Relaxed structures from a DFT study of O on Sb's site at the Al core of the 30° Shockley partial in AlSb (F-43m)

They can include metastable forms and reference structures, such as a clean host or a free molecule. Learned potentials proposed many of the starting structures, and made any amorphous part.

The defect in the perfect supercell (Al288OSb287, charge -2, net moment 1 μB), relaxed in r2SCAN:
576
Lattice="22.7057 -21.4071 0 22.7057 21.4071 0 0 0 17.4789" pbc="T T T"
Al 20.181 -14.28 -0.002
Sb 12.616 -11.598 0
Sb 20.185 -11.602 -0.001
Al 15.139 -10.706 0
Al 22.711 -10.707 -0.001
Sb 15.133 -8.028 0
Sb 22.692 -8.03 0.005
Al 10.088 -7.129 0
Al 17.658 -7.137 0.001
Al 25.214 -7.137 0.009
Sb 10.086 -4.452 0
Sb 17.655 -4.459 0.001
Sb 25.222 -4.459 0.002
Al 5.038 -3.555 -0.001
Al 12.609 -3.558 0
Al 20.182 -3.571 0.001
Sb 5.044 -0.877 -0.002
Sb 12.61 -0.881 -0.001
Sb 20.182 -0.895 0
Sb 27.746 -0.89 0.002
Al 15.136 0.008 0
Al 22.708 -0.003 0
Al 30.268 0.008 0.009
Sb 15.138 2.681 0.001
Sb 22.708 2.674 0
Sb 30.269 2.685 0.006
Al 17.664 3.568 -0.001
Al 25.231 3.568 0.001
Al 32.798 3.558 0
Sb 17.667 6.24 0
Sb 25.231 6.245 0.001
Sb 32.799 6.238 0
Al 20.188 7.135 0.001
Al 27.754 7.138 0.001
Al 35.322 7.13 0
Sb 12.66 9.817 0.02
Sb 20.191 9.809 0
Sb 27.754 9.816 0.001
Al 15.179 10.676 0.047
Al 22.708 10.705 0
Al 30.276 10.706 0
Sb 15.151 13.336 0.021
Sb 22.703 13.381 0.002
Sb 30.271 13.384 0
Al 25.223 14.277 0
Sb 25.221 16.955 -0.001
Sb 33.955 -7.954 1.871
Al 34.074 -10.609 2.148
Al 36.498 -7.183 2.148
Al 21.44 -17.841 2.182
Sb 21.452 -15.164 2.182
Sb 29.025 -15.139 2.178
Al 16.398 -14.282 2.183
Al 23.979 -14.264 2.179
Sb 16.399 -11.602 2.184
Sb 23.989 -11.589 2.178
Sb 31.556 -11.554 2.159
Al 11.355 -10.703 2.185
Al 18.924 -10.709 2.185
Al 26.521 -10.691 2.167
Sb 11.349 -8.025 2.185
Sb 18.915 -8.031 2.188
Sb 26.501 -8.018 2.181
Al 13.872 -7.132 2.185
Al 21.44 -7.14 2.191
Al 29.039 -7.132 2.158
Sb 6.301 -4.45 2.184
Sb 13.87 -4.455 2.185
Sb 21.441 -4.463 2.186
Sb 29.005 -4.456 2.183
Sb 36.551 -4.494 2.16
Al 8.823 -3.553 2.183
Al 16.395 -3.565 2.186
Al 23.968 -3.572 2.187
Al 31.54 -3.598 2.158
Al 39.065 -3.598 2.177
Sb 1.252 -0.888 2.182
Sb 8.825 -0.876 2.182
Sb 16.395 -0.888 2.186
Sb 23.966 -0.894 2.187
Sb 31.529 -0.909 2.181
Sb 39.089 -0.914 2.178
Al 3.776 0.012 2.183
Al 11.348 0.023 2.181
Al 18.922 -0.001 2.185
Al 26.492 -0.003 2.187
Al 34.056 -0.038 2.168
Al 41.608 -0.014 2.182
Sb 34.058 2.649 2.179
Sb 3.786 2.688 2.182
Sb 11.35 2.7 2.178
Sb 18.923 2.673 2.186
Sb 26.491 2.676 2.187
Sb 41.624 2.666 2.182
Al 36.578 3.547 2.179
Al 6.309 3.594 2.182
Al 13.877 3.586 2.185
Al 21.447 3.567 2.186
Al 29.014 3.57 2.192
Sb 21.449 6.243 2.186
Sb 29.015 6.247 2.188
Sb 36.582 6.229 2.183
Sb 13.882 6.257 2.187
Al 16.412 7.123 2.195
Al 23.97 7.138 2.186
Al 31.54 7.132 2.186
Al 8.842 7.184 2.176
Sb 16.436 9.787 2.219
Sb 23.972 9.814 2.186
Sb 31.539 9.811 2.185
Al 18.94 10.698 2.195
Al 26.492 10.709 2.185
Sb 18.914 13.372 2.188
Sb 26.486 13.386 2.186
Al 21.431 14.268 2.186
Al 29.008 14.279 2.185
Sb 21.425 16.945 2.179
Al 23.948 17.842 2.182
Al 32.86 -7.181 4.229
Sb 30.302 -8.011 4.348
Sb 32.791 -4.493 4.349
Sb 12.599 9.854 4.348
Sb 15.093 13.38 4.348
Sb 22.704 -18.73 4.369
Al 25.227 -17.831 4.368
Sb 17.663 -15.169 4.368
Sb 25.236 -15.156 4.367
Al 20.188 -14.274 4.367
Al 27.761 -14.254 4.365
Sb 12.616 -11.601 4.369
Sb 20.193 -11.597 4.367
Sb 27.767 -11.582 4.364
Al 15.139 -10.707 4.37
Al 22.721 -10.704 4.365
Al 30.296 -10.683 4.353
Sb 15.131 -8.029 4.37
Sb 22.711 -8.028 4.372
Al 10.088 -7.128 4.37
Al 17.655 -7.138 4.372
Al 25.243 -7.142 4.369
Sb 10.084 -4.451 4.369
Sb 17.655 -4.461 4.37
Sb 25.23 -4.463 4.371
Sb 40.344 -4.469 4.365
Al 5.034 -3.558 4.368
Al 12.608 -3.556 4.369
Al 20.181 -3.573 4.37
Al 27.758 -3.575 4.369
Al 35.308 -3.597 4.353
Sb 5.04 -0.882 4.368
Sb 12.607 -0.879 4.367
Sb 20.182 -0.897 4.369
Sb 27.753 -0.895 4.371
Sb 35.313 -0.914 4.364
Sb 42.878 -0.898 4.368
Al 7.563 0.018 4.368
Al 15.133 0.011 4.37
Al 22.707 -0.004 4.371
Al 30.284 -0.016 4.37
Al 37.832 -0.019 4.365
Al 45.399 0 4.368
Sb 7.568 2.693 4.367
Sb 15.134 2.686 4.372
Sb 22.709 2.673 4.37
Sb 30.276 2.667 4.372
Sb 37.841 2.662 4.368
Al 32.801 3.55 4.365
Al 10.091 3.596 4.366
Al 17.663 3.563 4.373
Al 25.232 3.567 4.371
Al 40.362 3.559 4.368
Sb 17.669 6.233 4.38
Sb 25.234 6.245 4.37
Sb 32.801 6.232 4.368
Sb 10.092 6.27 4.364
Al 20.188 7.134 4.373
Al 27.755 7.14 4.372
Al 35.323 7.126 4.368
Al 12.612 7.179 4.36
Sb 20.197 9.809 4.38
Sb 27.756 9.817 4.37
Al 15.131 10.708 4.369
Al 22.713 10.706 4.374
Al 30.278 10.706 4.37
Sb 22.698 13.382 4.373
Sb 30.272 13.384 4.37
Al 17.62 14.26 4.361
Al 25.218 14.277 4.371
Sb 25.217 16.954 4.368
Al 20.159 17.83 4.367
Sb 34.018 -8 6.549
Al 21.441 -17.84 6.554
Sb 21.449 -15.163 6.554
Sb 29.019 -15.147 6.554
Al 16.401 -14.278 6.554
Al 23.974 -14.266 6.554
Sb 16.404 -11.6 6.554
Sb 23.98 -11.591 6.554
Sb 31.543 -11.571 6.554
Al 11.355 -10.705 6.554
Al 18.93 -10.707 6.554
Al 26.509 -10.696 6.554
Al 34.07 -10.666 6.553
Sb 11.348 -8.026 6.554
Sb 18.92 -8.031 6.554
Sb 26.516 -8.022 6.554
Al 36.55 -7.16 6.553
Al 13.87 -7.132 6.554
Al 21.446 -7.141 6.554
Al 29.058 -7.143 6.555
Sb 6.299 -4.45 6.554
Sb 13.868 -4.454 6.554
Sb 21.443 -4.464 6.554
Sb 29.018 -4.465 6.554
Sb 36.562 -4.476 6.554
Al 8.822 -3.555 6.554
Al 16.393 -3.566 6.554
Al 23.97 -3.574 6.554
Al 31.557 -3.611 6.556
Al 39.079 -3.586 6.554
Sb 1.253 -0.889 6.554
Sb 8.824 -0.878 6.554
Sb 16.393 -0.89 6.554
Sb 23.968 -0.895 6.554
Sb 31.539 -0.921 6.554
Sb 39.094 -0.905 6.554
Al 3.776 0.009 6.554
Al 11.348 0.02 6.554
Al 18.921 -0.007 6.554
Al 26.495 -0.004 6.555
Al 34.058 -0.023 6.554
Al 41.613 -0.009 6.554
Sb 3.784 2.684 6.554
Sb 11.349 2.695 6.554
Sb 18.926 2.666 6.554
Sb 26.493 2.675 6.554
Sb 34.059 2.659 6.554
Sb 41.624 2.67 6.554
Al 6.307 3.586 6.554
Al 13.871 3.596 6.553
Al 21.448 3.564 6.554
Al 29.018 3.564 6.555
Al 36.58 3.554 6.555
Sb 21.453 6.24 6.554
Sb 29.017 6.243 6.555
Sb 36.584 6.234 6.554
Sb 13.866 6.273 6.553
Al 16.396 7.143 6.553
Al 23.973 7.137 6.554
Al 31.542 7.128 6.555
Al 8.837 7.166 6.554
Sb 16.395 9.815 6.554
Sb 23.98 9.813 6.554
Sb 31.539 9.808 6.554
Al 18.915 10.705 6.554
Al 26.497 10.711 6.554
Sb 18.892 13.381 6.554
Sb 26.486 13.387 6.554
Al 21.418 14.268 6.554
Al 29.009 14.28 6.554
Sb 21.428 16.946 6.554
Al 23.95 17.841 6.554
Sb 22.704 -18.73 8.74
Al 25.227 -17.831 8.74
Sb 17.664 -15.169 8.741
Sb 25.236 -15.156 8.741
Al 20.188 -14.274 8.741
Al 27.761 -14.254 8.743
Sb 12.616 -11.601 8.739
Sb 20.193 -11.597 8.741
Sb 27.767 -11.582 8.744
Al 15.139 -10.707 8.739
Al 22.721 -10.703 8.743
Sb 15.131 -8.029 8.738
Sb 22.712 -8.028 8.737
Al 10.088 -7.129 8.739
Al 17.655 -7.138 8.737
Al 25.245 -7.142 8.74
Sb 10.084 -4.451 8.739
Sb 17.655 -4.461 8.738
Sb 25.23 -4.463 8.738
Sb 40.344 -4.469 8.744
Al 5.034 -3.558 8.74
Al 12.608 -3.556 8.739
Al 20.181 -3.573 8.738
Al 27.759 -3.575 8.74
Sb 5.04 -0.882 8.74
Sb 12.607 -0.879 8.74
Sb 20.182 -0.897 8.739
Sb 27.753 -0.895 8.738
Sb 35.313 -0.914 8.745
Sb 42.878 -0.898 8.741
Al 7.563 0.018 8.74
Al 15.132 0.01 8.737
Al 22.707 -0.003 8.738
Al 30.284 -0.017 8.741
Al 37.832 -0.019 8.744
Al 45.399 0 8.74
Sb 7.568 2.693 8.741
Sb 15.134 2.686 8.735
Sb 22.708 2.673 8.738
Sb 30.276 2.666 8.737
Sb 37.841 2.662 8.741
Al 32.801 3.549 8.744
Al 10.091 3.596 8.741
Al 17.663 3.563 8.734
Al 25.232 3.567 8.738
Al 40.362 3.559 8.741
Sb 17.669 6.233 8.727
Sb 25.234 6.245 8.739
Sb 32.801 6.231 8.741
Sb 10.092 6.27 8.743
Al 20.188 7.134 8.735
Al 27.755 7.14 8.737
Al 35.323 7.126 8.741
Al 12.612 7.18 8.746
Sb 20.197 9.809 8.728
Sb 27.756 9.817 8.739
Al 15.131 10.709 8.738
Al 22.713 10.706 8.734
Al 30.278 10.706 8.739
Sb 22.698 13.382 8.736
Sb 30.272 13.384 8.739
Al 17.619 14.259 8.747
Al 25.218 14.277 8.738
Sb 25.217 16.954 8.741
Al 20.159 17.83 8.742
Al 30.296 -10.682 8.756
Sb 30.304 -8.011 8.761
Sb 32.791 -4.495 8.761
Al 35.308 -3.598 8.756
Sb 12.599 9.854 8.758
Sb 15.093 13.38 8.758
Al 32.864 -7.184 8.873
Al 21.44 -17.841 10.927
Sb 21.452 -15.164 10.927
Sb 29.026 -15.139 10.93
Al 16.398 -14.282 10.926
Al 23.979 -14.264 10.93
Sb 16.399 -11.603 10.924
Sb 23.989 -11.589 10.93
Sb 31.557 -11.554 10.948
Al 11.355 -10.703 10.924
Al 18.924 -10.709 10.924
Al 26.521 -10.691 10.941
Sb 11.349 -8.025 10.924
Sb 18.915 -8.031 10.921
Sb 26.504 -8.019 10.928
Al 13.872 -7.132 10.924
Al 21.44 -7.141 10.917
Sb 6.301 -4.45 10.925
Sb 13.87 -4.455 10.923
Sb 21.441 -4.464 10.922
Sb 29.006 -4.457 10.927
Sb 36.55 -4.495 10.949
Al 8.823 -3.553 10.925
Al 16.395 -3.565 10.922
Al 23.968 -3.572 10.921
Al 39.064 -3.598 10.932
Sb 1.252 -0.888 10.927
Sb 8.825 -0.876 10.926
Sb 16.395 -0.889 10.921
Sb 23.966 -0.894 10.921
Sb 31.531 -0.913 10.929
Sb 39.089 -0.914 10.931
Al 3.776 0.012 10.926
Al 11.348 0.023 10.926
Al 18.922 -0.001 10.923
Al 26.492 -0.003 10.922
Al 34.056 -0.039 10.941
Al 41.608 -0.014 10.927
Sb 34.059 2.648 10.931
Sb 3.786 2.688 10.926
Sb 11.35 2.7 10.929
Sb 18.923 2.673 10.922
Sb 26.491 2.676 10.922
Sb 41.624 2.666 10.926
Al 36.578 3.547 10.93
Al 6.309 3.595 10.926
Al 13.877 3.585 10.922
Al 21.447 3.567 10.922
Al 29.014 3.57 10.918
Sb 21.449 6.243 10.921
Sb 29.015 6.247 10.921
Sb 36.582 6.229 10.927
Sb 13.881 6.257 10.92
Al 16.412 7.123 10.912
Al 23.97 7.138 10.922
Al 31.54 7.132 10.923
Al 8.843 7.185 10.931
Sb 16.436 9.787 10.888
Sb 23.971 9.814 10.922
Sb 31.539 9.811 10.924
Al 18.939 10.698 10.912
Al 26.491 10.709 10.924
Sb 18.914 13.372 10.92
Sb 26.486 13.386 10.923
Al 21.43 14.268 10.922
Al 29.008 14.279 10.924
Sb 21.425 16.945 10.93
Al 23.947 17.842 10.927
Al 34.074 -10.606 10.957
Al 36.495 -7.184 10.957
Al 29.044 -7.133 10.954
Al 31.542 -3.603 10.955
Sb 33.952 -7.953 11.234
Sb 22.707 -18.73 13.112
Al 25.232 -17.823 13.113
Sb 17.659 -15.179 13.111
Sb 25.249 -15.149 13.114
Al 20.181 -14.28 13.11
Al 27.776 -14.234 13.121
Sb 12.616 -11.598 13.109
Sb 20.185 -11.602 13.109
Sb 27.804 -11.564 13.126
Al 15.139 -10.706 13.109
Al 22.711 -10.707 13.109
Sb 15.133 -8.028 13.108
Sb 22.692 -8.03 13.103
Sb 30.3 -7.963 13.146
Al 10.088 -7.129 13.109
Al 17.658 -7.137 13.107
Al 25.215 -7.137 13.099
Sb 10.086 -4.452 13.109
Sb 17.656 -4.459 13.107
Sb 25.222 -4.459 13.107
Sb 32.745 -4.512 13.148
Sb 40.333 -4.484 13.118
Al 5.037 -3.555 13.11
Al 12.61 -3.558 13.108
Al 20.182 -3.571 13.107
Al 27.752 -3.571 13.116
Sb 35.307 -0.957 13.126
Sb 5.044 -0.877 13.11
Sb 12.61 -0.881 13.108
Sb 20.182 -0.895 13.107
Sb 27.746 -0.891 13.107
Sb 42.873 -0.903 13.112
Al 7.565 0.025 13.111
Al 15.136 0.007 13.107
Al 22.708 -0.003 13.108
Al 30.269 0.008 13.1
Al 37.816 -0.043 13.121
Al 45.396 0 13.113
Sb 37.836 2.644 13.114
Sb 7.574 2.703 13.111
Sb 15.138 2.681 13.106
Sb 22.707 2.674 13.107
Sb 30.269 2.684 13.103
Al 40.354 3.547 13.112
Al 10.093 3.611 13.116
Al 17.664 3.568 13.108
Al 25.231 3.568 13.107
Al 32.798 3.558 13.109
Sb 17.667 6.24 13.107
Sb 25.231 6.245 13.108
Sb 32.799 6.238 13.109
Sb 10.104 6.288 13.117
Al 20.188 7.135 13.107
Al 27.754 7.138 13.107
Al 35.322 7.13 13.109
Al 12.631 7.159 13.11
Sb 12.66 9.817 13.084
Sb 20.191 9.81 13.107
Sb 27.754 9.816 13.108
Al 15.179 10.676 13.06
Al 22.708 10.705 13.108
Al 30.276 10.706 13.108
Sb 15.151 13.336 13.084
Sb 22.703 13.382 13.106
Sb 30.271 13.384 13.109
Al 17.647 14.25 13.111
Al 25.223 14.277 13.108
Sb 25.221 16.955 13.109
Al 20.148 17.827 13.117
Al 30.334 -10.623 13.157
Al 35.264 -3.656 13.157
Al 32.838 -7.17 13.854
Al 21.422 -17.862 15.294
Sb 21.439 -15.181 15.294
Sb 29.102 -15.067 15.293
Al 16.398 -14.279 15.294
Al 23.965 -14.275 15.293
Sb 16.4 -11.6 15.294
Sb 23.971 -11.6 15.293
Sb 31.795 -11.353 15.293
Al 11.354 -10.703 15.294
Al 18.924 -10.707 15.293
Al 26.498 -10.696 15.293
O 35.109 -8.768 15.294
Sb 11.35 -8.025 15.294
Sb 18.916 -8.03 15.293
Sb 26.439 -8.024 15.294
Al 36.407 -7.631 15.292
Al 28.959 -7.151 15.293
Al 13.873 -7.132 15.294
Al 21.441 -7.139 15.293
Sb 36.441 -4.786 15.294
Sb 6.302 -4.451 15.294
Sb 13.871 -4.455 15.293
Sb 21.44 -4.462 15.293
Sb 29.006 -4.459 15.294
Al 38.952 -3.729 15.294
Al 8.824 -3.555 15.294
Al 16.396 -3.565 15.293
Al 23.966 -3.572 15.293
Al 31.529 -3.518 15.294
Sb 39.046 -1.01 15.294
Sb 1.266 -0.876 15.294
Sb 8.827 -0.878 15.293
Sb 16.396 -0.889 15.293
Sb 23.966 -0.894 15.293
Sb 31.512 -0.852 15.294
Al 41.568 -0.063 15.294
Al 3.79 0.034 15.294
Al 11.35 0.019 15.293
Al 18.923 -0.002 15.293
Al 26.492 -0.001 15.294
Al 34.051 -0.019 15.294
Sb 41.604 2.629 15.294
Sb 3.815 2.717 15.293
Sb 11.354 2.694 15.293
Sb 18.924 2.673 15.293
Sb 26.489 2.678 15.294
Sb 34.058 2.663 15.294
Al 6.342 3.648 15.293
Al 13.881 3.58 15.293
Al 21.448 3.567 15.293
Al 29.013 3.569 15.294
Al 36.578 3.554 15.294
Sb 13.888 6.249 15.292
Sb 21.449 6.243 15.293
Sb 29.014 6.247 15.294
Sb 36.582 6.234 15.294
Al 16.409 7.143 15.293
Al 23.97 7.137 15.294
Al 31.538 7.133 15.294
Al 8.93 7.336 15.293
Sb 16.404 9.811 15.293
Sb 23.972 9.814 15.294
Sb 31.538 9.812 15.294
Al 18.921 10.696 15.293
Al 26.492 10.708 15.294
Al 11.761 11.039 15.291
Sb 18.925 13.372 15.293
Sb 26.487 13.385 15.294
Al 21.439 14.27 15.294
Al 29.009 14.279 15.294
Sb 21.437 16.948 15.294
Al 23.957 17.851 15.294
Al 32.828 -7.162 16.753
Al 30.334 -10.624 17.43
Sb 30.294 -7.964 17.445
Sb 32.743 -4.505 17.445
Al 35.264 -3.655 17.431
Sb 22.707 -18.73 17.476
Al 25.232 -17.823 17.474
Sb 17.659 -15.179 17.477
Sb 25.249 -15.149 17.473
Al 27.776 -14.234 17.466
Sb 27.804 -11.563 17.461
Sb 40.333 -4.484 17.469
Al 27.752 -3.571 17.472
Sb 35.307 -0.956 17.462
Sb 42.873 -0.903 17.475
Al 7.565 0.025 17.476
Al 37.816 -0.043 17.467
Al 45.396 0 17.475
Sb 37.836 2.644 17.474
Sb 7.574 2.702 17.475
Al 40.354 3.547 17.476
Al 10.093 3.611 17.47
Sb 10.104 6.287 17.469
Al 12.631 7.159 17.474
Al 17.648 14.25 17.476
Al 20.148 17.827 17.47
